## Hf-Co-Cu compound Hf2Co3Cu4 (Fmmm)
r2SCAN results
magnitude of the Cu quadrupole coupling constant: 17.0 MHz
highest nuclear quadrupole resonance frequency of copper: 9.35 MHz

## NaLiMn(CO3)(PO4) (P2_1)
r2SCAN+U results
magnitude of the Li quadrupole coupling constant: 0.115 MHz
highest nuclear quadrupole resonance frequency of lithium: 0.062 MHz
electric field gradient Vzz at Mn: 2.39 ×10²¹ V/m²
asymmetry parameter of the electric field gradient at Mn: 0.06
magnitude of the Mn quadrupole coupling constant: 19.1 MHz
highest nuclear quadrupole resonance frequency of manganese: 5.72 MHz